Crystal; Space group; Case; Functional; Remark; Highest zone-center phonon frequency [cm⁻¹]
monoclinic WO3; P21/c; +3% uniaxial strain along [010], other dimensions held; PBEsol; without LO-TO splitting; 1051
Al3B2Sb5; R3m; -; PBEsol; without LO-TO splitting; 538